| crystal | system | functional | remark | result |
|---|---|---|---|---|
| Al(C₂H₅)₃/θ-CuAl₂(001) (Al termination, C₂H₅ precoverage 6.2 nm⁻²) | in-plane cell area 1.46 nm² | optB88-vdW//rev-vdW-DF2 | the same calculation in rev-vdW-DF2 missed its lab check on clean surfaces; the surface itself rearranges | adsorption energy (negative values indicate binding) -0.83 eV |
| TiCl₄ on Ge(111) terminated by one Cl atom per surface Ge atom | adsorbed without dissociation, 0.80/nm² | RPBE-D3//r2SCAN+rVV10 | not checked against measurements | E_ads (negative for stable adsorption) -0.29 eV |
| EtOH adsorbed on amorphous SiO2 with 4.1 F per nm² | adsorbed without dissociation, 0.69/nm² | rev-vdW-DF2//r2SCAN+rVV10 | not checked against measurements; one small patch, and a learned potential made the glass; the surface is metastable, as it has a lower form | E_ads (negative for stable adsorption) -0.45 eV |
| NH₃ on 1L h-BN, free-standing | adsorbed without dissociation, 0.74/nm² | RPA+rSE@PBEsol//r2SCAN+rVV10 | not checked against measurements | E_ads (negative for stable adsorption) -0.13 eV |
| RuCp2 adsorbed on GaN(0001), with NH2 on three in four of the top Ga atoms and NH3 on the rest | adsorbed without dissociation, 0.95/nm² | HSE06-D3//r2SCAN+rVV10 | not checked against measurements; the slab has an unscreened polarization field | E_ads (negative for stable adsorption) -0.57 eV |
| Ti(OMe)4 adsorbed on bare Cu(111) | adsorbed without dissociation, 1.14/nm² | r2SCAN+rVV10 | this method missed its lab check; counts from the monomer, though the vapour can be largely dimers | E_ads (negative for stable adsorption) -1.25 eV |
| adsorption system SiH₃OC(CF₃)(CHC(CF₃)(O)) on rhodium (211) | - | rev-vdW-DF2 | this method missed its lab check; some starts fell apart, so it may be short-lived | adsorption energy (negative values indicate binding) -2.41 eV; ΔEf (references: H₂O(g), CH₄(g), SiH₄(g), HF(g), H₂(g)) 7.11 eV |
| F(ads) on bare NiAl(110), atomic adsorption | surface coverage 1.08 /nm² | vdW-DF2 | the same calculation in r2SCAN+rVV10 missed its lab check | E_ads (negative for stable adsorption) -4.86 eV; Ead referenced to 0.5 F₂ -3.94 eV |
| ZnMe2 adsorbed on fluorinated monoclinic HfO2(-111), with 18.3 F per nm² | adsorbed without dissociation, 0.76/nm² | rev-vdW-DF2//r2SCAN+rVV10 | not checked against measurements; the surface is metastable, as it has a lower form | E_ads (negative for stable adsorption) -0.31 eV |
| GeH₄/Si(100)-(2×1)-Cl (one Cl bonded to each dimer atom) | adsorbed without dissociation, 0.85/nm² | HSE06-D3//r2SCAN+rVV10 | not checked against measurements | E_ads (negative for stable adsorption) -0.18 eV |
| SiH2(NMe2)2 adsorbed on TiN(111), with a full layer of NH in the places of the next N | adsorbed without dissociation, 1.08/nm² | vdW-DF2 | not checked against measurements; an idealized termination | E_ads (negative for stable adsorption) -0.50 eV |
| SiF₄ adsorption on clean P4_2/mnm SnO₂(110) | adsorbed without dissociation, 0.78/nm² | HSE06-D3//r2SCAN+rVV10 | not checked against measurements; depends on the slab's thickness; at best metastable, as a reacted form is lower in r2SCAN+rVV10 | E_ads (negative for stable adsorption) -0.90 eV |
| F-precovered Mo(110) (10.7 F per nm²) with adsorbed CH₃ | in-plane cell area 1.12 nm² | r2SCAN+rVV10//rev-vdW-DF2 | the same calculation in rev-vdW-DF2 missed its lab check on clean surfaces; the layer has a lower arrangement that the search missed | adsorption energy (negative values indicate binding) -2.32 eV; adsorption energy relative to that on the clean surface (positive = destabilized) 0.33 eV |
| H₂O₂ adsorption on clean P4_2/mnm TiO₂(110) | adsorbed without dissociation, 0.87/nm² | r2SCAN+rVV10 | depends on the slab's thickness | E_ads (negative for stable adsorption) -1.24 eV |
| Ru(EtCp)(dmpd) adsorbed on Ru(10-11) | dmpd: 2,4-dimethylpentadienyl | r2SCAN+rVV10//rev-vdW-DF2 | the same calculation in rev-vdW-DF2 missed its lab check | adsorption energy (negative values indicate binding) -2.29 eV; formation energy referenced to solid Ru and gas-phase CH₄ and H₂ 13.50 eV |
| SiH2(NEt2)2 adsorbed on hydroxylated α-Al2O3(0001), with 15.3 bridging OH per nm² | coverage 0.73 per nm², intact | ωB97M-V//r2SCAN+rVV10 | not checked against measurements | E_ads (negative for stable adsorption) -0.92 eV |
| NH3 adsorbed on Ir(111), with a quarter layer of O in fcc hollows (2×2) | coverage 0.98 per nm², intact | r2SCAN+rVV10 in VASP | not checked against measurements | E_ads (negative for stable adsorption) -1.74 eV |
| CH3CH2I adsorbed on Co(0001) | - | optB88-vdW//rev-vdW-DF2 | the same calculation in rev-vdW-DF2 missed its lab check | adsorption energy (negative values indicate binding) -1.07 eV; formation energy relative to CH₄(g), HI(g) and H₂(g) 0.14 eV |
| SiMe3(NMe2) adsorbed on bare amorphous InGaZnO4 | adsorbed without dissociation, 0.86/nm² | ωB97M-V//r2SCAN+rVV10 | not checked against measurements; one small patch, and a learned potential made the glass | E_ads (negative for stable adsorption) -2.01 eV |
| atomic O adsorbed on bare wurtzite ZnO(10-10) | surface coverage 0.75 /nm² | ωB97M-V//r2SCAN+rVV10 | not checked against measurements; a bond of the surface opens | E_ads (negative for stable adsorption) -1.73 eV; Ead referenced to 0.5 O₂ 0.95 eV |
| CH3 adsorbed on Al-terminated RuAl(100) precovered with 7.4 CH3 per nm² | in-plane cell area 1.07 nm² | rev-vdW-DF2 | this method missed its lab check on clean surfaces; the layer rearranges into a higher form than its reference, and a lower one may exist | adsorption energy (negative values indicate binding) -1.50 eV; adsorption energy relative to that on the clean surface (positive = destabilized) 0.85 eV |
| SiI3N(C(CH3)(NCH3))(CH3) adsorbed on Ni/Si-terminated NiSi(111) | - | r2SCAN+rVV10//rev-vdW-DF2 | the same calculation in rev-vdW-DF2 missed its lab check; a lower, chelated state may have been missed; some starts fell apart, so it may be short-lived | adsorption energy (negative values indicate binding) -1.41 eV; ΔEf (references: CH₄(g), NH₃(g), SiH₄(g), HI(g), H₂(g)) 0.92 eV |
| atomic Cl adsorbed on 4H-SiC(0001), with one H on each top Si atom | surface coverage 1.02 /nm² | rev-vdW-DF2//r2SCAN+rVV10 | not checked against measurements; at best metastable, as a reacted form is lower in r2SCAN+rVV10; a bond of the surface opens | E_ads (negative for stable adsorption) -0.02 eV; Ead referenced to 0.5 Cl₂ 1.40 eV |
| MoI₄ on Si-terminated tetragonal MoSi₂(112) | - | RPBE//rev-vdW-DF2 | the same calculation in rev-vdW-DF2 missed its lab check; some starts fell apart, so it may be short-lived | adsorption energy (negative values indicate binding) -1.66 eV; formation energy referenced to solid Mo and gas-phase HI and H₂ -2.79 eV |